First-principles data

We ran an optimally tuned hybrid (PBE-based) on Li4(CN2)F2 (C2/m) and found that its theoretical optimally tuned hybrid-functional separation between the lowest direct gap and the fundamental gap is 0.20 eV, its short-range HFX fraction α_SR (tuned) is 39.7 % and its spread of the WF selected for tuning is 2.65 Å².
When tetragonal Pt2PdSi (platinum palladium silicide) (I4/mcm) is calculated with DFT (r2SCAN), the density is 14.86 g cm⁻³, the energy above the convex hull of competing phases is 80 meV atom⁻¹, the atomization energy per atom is 5.55 eV/atom and the electronic DOS g(E_F) is 0.19 per eV per atom.